Computed values

Calculations on a sheet of In4Se3S (Cm) (N = 2 layers) with HSE06@PBE (remark: doubtful) yield a VBM depth below vacuum of 6.1 eV.

With SevenNet-l3i5 (machine-learned potential), we obtain for ScYO3 (C2/m) an enthalpy of formation of -3.5 eV atom⁻¹.